Computed values

DFT (r2SCAN) run on trigonal yttrium scandium gold germanide (YScAu2Ge2) (P3m1, No. 156), (0001) biaxial strain, ε_∥ = +1.6%, ε_⊥ = 0 finished: energy relative to the unstrained structure = 8.956 meV atom⁻¹, ⟨σ_∥⟩ (tension positive) = 4.347 GPa
MS0 run on tetragonal Cs4KCuO2S (P4/mmm, No. 123) (remark: doubtful: it includes the strain energy of another functional's geometry) finished: formation enthalpy = -1.1 eV atom⁻¹
DFT (r2SCAN) run on rhombohedral chromium aluminum chloride (CrAlCl6) (R-3, No. 148) (remark: doubtful) finished: hole effective mass m_h* harmonically averaged over directions = 3.860 m_0
DSH run on monoclinic scandium indium aluminum nitride (Sc2InAlN4) (Pm, No. 6), uniaxially strained by +1% along [010] finished: computed band-gap energy = 3.2 eV
DFT (PBEsol) run on monoclinic CsC2O2 (C2/m, No. 12), uniaxially strained by -2.4% along [010] finished: energy relative to the unstrained structure = 0.919 meV atom⁻¹, uniaxial stress (+ tensile, − compressive) = -0.656 GPa
DFT (r2SCAN) run on orthorhombic calcium magnesium oxide (Ca3MgO4) (Cmmm, No. 65), uniaxially strained by +0.8% along [001] (remark: without LO-TO splitting) finished: highest-frequency Γ mode without LO–TO splitting = 534 cm⁻¹
DFT (PBEsol) run on orthorhombic titanium tungsten carbide (TiW2C2) (Immm, No. 71), using the TiV2C2 cell parameters finished: electron-phonon coupling constant λ = 0.690, average distance an electron travels between collisions at 300 K = 3.941 nm
EAM (force field) run on cubic intermetallic ZrTiMoCu (F-43m, No. 216) (remark: without LO-TO splitting) finished: highest-frequency Γ mode without LO–TO splitting = 226 cm⁻¹
optB86b-vdW run on IrCu (P4/nmm) finished: atomic volume = 13 A^3/atom
r2SCAN0 run on PbFCl-type SrFI, using the BaFI cell parameters finished: computed minimum direct energy gap = 6.180 eV
DFT (r2SCAN) run on tetragonal Rb2Cd2F4BrCl (I4mm, No. 107) (remark: doubtful) finished: hole effective mass m_h* harmonically averaged over directions = 3.204 m_0
hybrid DFT (HSE06) run on cubic strontium indium fluoride (SrInF6) (Fm-3m, No. 225), using the CaInF6 cell parameters (remark: doubtful: the cells may be in different spin or electronic states, so their differences needn't come from the stated change) finished: density of states within about 0.2 eV of the Fermi energy = 0.692 states/eV per atom
r2SCAN-L run on ThSi2-type barium digermanide finished: density of states within about 0.2 eV of the Fermi energy = 0.385 states/eV per atom
TASK run on monoclinic cesium gallium sulfide (CsGaS2) (C2, No. 5), using the CsGaSe2 cell parameters finished: computed minimum direct energy gap = 4.806 eV
MACE-MPA-0 (machine-learned potential) run on Pd10ZnCd (C2/m) finished: atomic volume = 16 A^3/atom
DFT (r2SCAN) run on monoclinic CaGe4O9 (C2, No. 5), -1% isotropic strain within the (010) plane (remark: without LO-TO splitting) finished: highest-frequency Γ mode without LO–TO splitting = 917 cm⁻¹
hybrid DFT (HSE06) run on tetragonal SrLa2Te2F4 (I4/mmm, No. 139) finished: computed band-gap energy = 1.4 eV
DFT (LDA) run on tetragonal iron aluminum silicide (Fe2AlSi) (P4/mmm, No. 123), -2.4% isotropic strain within the (100) plane finished: density of states within about 0.2 eV of the Fermi energy = 0.787 states/eV per atom, ⟨v_F⟩ = 3.024 10⁵ m/s, energy relative to the unstrained structure = 16.32 meV atom⁻¹, ⟨σ_∥⟩ (tension positive) = -10.97 GPa
PET-OMat-S (machine-learned potential) run on MgZnS2 (P-4m2), +2% biaxial strain in the (001) plane finished: atomic volume = 22 A^3/atom
DFT (r2SCAN) run on rhombohedral yttrium aluminum nitride (Y3AlN4) (R3m, No. 160) finished: atomic volume = 16 A^3/atom
BEEF-vdW run on tetragonal hafnium germanide (Hf2Ge) (I4/mcm, No. 140) finished: atomic volume = 19 A^3/atom
DFT (r2SCAN) run on RbOsF6 (R-3m) (remark: without LO-TO splitting) finished: highest-frequency Γ mode without LO–TO splitting = 680 cm⁻¹
hybrid DFT (HSE06) run on trigonal Ce2O2S (P-3m1, No. 164) finished: atomic volume = 19 A^3/atom
PET-MAD-S 1.6 (machine-learned potential) run on tetragonal cesium zinc fluoride (Cs2ZnF4) (I4/mmm, No. 139) finished: lowest zone-center optical phonon frequency (negative if imaginary) = 63.50 cm⁻¹
PET-MAD-S 1.6 (machine-learned potential) run on orthorhombic intermetallic FeRu3Ga12 (Amm2, No. 38), +3.6% isotropic strain within the (001) plane (remark: without LO-TO splitting) finished: highest-frequency Γ mode without LO–TO splitting = 328 cm⁻¹
evGW0@r2SCAN run on monoclinic tin sesquioxide (Sn2O3) (C2/m, No. 12), -1% isotropic strain within the (001) plane finished: computed minimum direct energy gap = 3.119 eV
DFT (PBEsol) run on tetragonal rhenium aluminum germanide (ReAlGe) (P4/nmm, No. 129) finished: formation enthalpy = -0.2 eV atom⁻¹
DFT (r2SCAN) run on orthorhombic cesium rubidium telluride (CsRbTe2) (Pmc21, No. 26) finished: a = 4.987 angstrom, lattice parameter b = 6.108 angstrom, c = 11.41 angstrom, theoretical density = 4.526 g/cm3, average nearest-neighbor distance ⟨d_NN⟩ = 3.276 angstrom
PET-OMat-S (machine-learned potential) run on tetragonal intermetallic TiNiPd2 (P4/mmm, No. 123) finished: Voigt–Reuss–Hill shear modulus = 88.99 GPa, Young's modulus E in the Hill approximation = 229.4 GPa, C11 = 265.8 GPa, C12 = 145.2 GPa, C13 = 138.0 GPa, C33 = 255.8 GPa
DFT (r2SCAN) run on triclinic Zn4Si3GeN8 (P1, No. 1), at 3 GPa finished: atomic volume = 10 A^3/atom
DFT (r2SCAN) run on hexagonal InGaO3 (P63/mmc) finished: lowest zone-center optical phonon frequency (negative if imaginary) = 86.60 cm⁻¹, average lattice thermal conductivity at 300 K = 24.07 W m⁻¹ K⁻¹, phonon thermal conductivity κ_ph in the plane normal to c at 300 K = 24.98 W m⁻¹ K⁻¹, lattice thermal conductivity parallel to c (300 K) = 22.26 W m⁻¹ K⁻¹, average lattice thermal conductivity of the isotopically pure crystal at 300 K = 24.18 W m⁻¹ K⁻¹
hybrid DFT (HSE06) run on triclinic BaB2SiTe6 (P1, No. 1), using the BaB2SiSe6 cell parameters finished: average nearest-neighbor distance ⟨d_NN⟩ = 2.333 angstrom, mean bond length between the Te site and its 2 nearest neighbours = 2.274 angstrom